Simulation summary

We ran r²SCAN on BaS$_8$ [C2, no. 5] (element: Ba) and found that its lowest frequency by r2SCAN among the optical phonons at the zone's centre and the waves that double the cell is 16 cm⁻¹.

When ZnAg$_4$ [P2$_1$3, no. 198] is calculated with r²SCAN, the energy of formation is 0.0 eV/atom.

When MgSe [P63/mmc] is calculated with HSE, the complexity factor of the electrons in HSE06 is 3.6, the electron mass in HSE06, in the lightest direction is 0.34 mₑ, the electron mass in HSE06, in the heaviest direction is 0.76 mₑ, the least vertical distance from the electrons' band to the next, near its edge, in HSE06 is 0.11 eV, the assured complexity factor of the electrons in HSE06 is 3.6 and the assured density-of-states mass of the electrons in HSE06 is 0.99 mₑ.

When Pt$_2$Te$_3$ [P6$_3$/mmc, no. 194] is calculated with DFT-LDA, the net moment is 0.0 μB/atom.

We ran r²SCAN on Ga$_{10}$ON$_8$ [P3m1, no. 156] and found that its shear modulus is 74 GPa and its Young's modulus is 193 GPa.

We ran r²SCAN on WCrSrBaO$_6$ [F$\bar{4}$3m, no. 216] and found that its bulk modulus is 181 GPa.

We ran HSE on AlSbO$_4$ [P2/c, no. 13] and found that its net moment is 0.0 μB/atom.

When BeZnO$_2$ [I$\bar{4}$2d, no. 122] is calculated with r²SCAN, the volume is 9 Å³/atom.

When Ru2HfSi [Fm-3m] (temperature: 900, bands: hse06, carriers: holes, doping: 19) is calculated with phonons at Γ and the response to a field (r²SCAN), the static permittivity, as AMSET was given it is 53.6 and the polar phonon's effective energy is 37 meV.

We ran r²SCAN on In$_2$BeS$_4$ [Pnma, no. 62] and found that its net moment is 0.0 μB/atom.

When AlZnCu$_2$ [P4/mmm, no. 123] is calculated with r²SCAN, the volume is 13 Å³/atom.

When Mg$_4$Si$_3$As$_6$Te [R3, no. 146] is calculated with r²SCANh, the theoretical band gap is 2.5 eV.